DFT results

## tetragonal ordered Hf0.5Ti0.5TaGe (No. 107), (100) surface, film 3.8 angstroms in thickness
HSE06 results
remark: doubtful: it includes the strain energy of another functional's geometry
E_surf: 2.38 J/m2